Q: What does GGA-PBEsol give for the Ru$_{\mathrm{Rh}}$ defect in SrRh$_2$O$_6$ in No. 162 (sublattice concentration 1/6)?
A: The lattice parameter a is 5.205 angstrom, the cell length c is 5.140 angstrom, the mean dopant-site bond length (CN = 6) is 1.899 angstrom and the volume change per atom is -0.003 %.

Task: estimate the r²SCAN result for Sc$_6$Ru$_5$Co in No. 71.
Answer: lattice parameter a 4.497 angstrom, b-axis lattice constant 6.368 angstrom and cell length c 13.47 angstrom